Simulation summary

## Ge3Si11 in R3m, +2.4% strain applied along the [1-100] axis
SOGGA11-X results
calculated E_g: 2.66 eV